DFT results

α-FeSO4
functional: r²SCAN+U
ΔH_f: -1.64 eV atom⁻¹
measured: formation enthalpy = -1.6045 eV/atom (298 K)

Be3CoO4 (I-42m)
functional: r²SCAN+U
calculated E_g: 3.92 eV